| compound | symmetry | system | method | remark | result |
|---|---|---|---|---|---|
| DyCd | Pm-3m | (110) surface, 13.1 Å film | PBEsol | - | density of states within about 0.2 eV of the Fermi energy 4.317 states/eV per atom; spin polarisation near the Fermi level -78.79 %; largest single-site spin moment (m_max) 4.631 Bohr magnetons |
| ZrSn3S5Se3 | P3m1 | - | r²SCAN+D3(BJ) | - | lattice constant a 3.724 Å; c lattice constant 24.20 Å |
| Mg5Rh6Te | Cmmm | (010) slab, 13.1 Å thick | r2SCAN | - | γ_surf 1.76 J/m2 |
| β-GaTe | - | Rh at the Te position (Rh(Te)), site fraction 1/16 | r²SCAN+D3(BJ)-ATM+SOC | doubtful: it includes the strain energy of another functional's geometry | substitution energy E_sub 2.42 eV |